First-principles data

Q: What does r²SCAN give for a Si-on-Hf antisite in zircon-type hafnium silicate (charge 0, Cs symmetry, local vibrational mode: the 4th highest of 4, mostly of atoms other than the defect's Si, in a phonon gap) (remark: its lab check passed, but had no case like this; the structure may be metastable in r2SCAN; may lie within the host's longitudinal optical band)?
A: The isotopic shift Δν in the harmonic approximation (³⁰Si relative to ²⁸Si at the Si atom of the defect) is -0.9 cm^-1 and the harmonic isotopic shift on replacing ¹⁶O with ¹⁸O at a site 1.74 Å from the defect's Si is -18.3 cm^-1.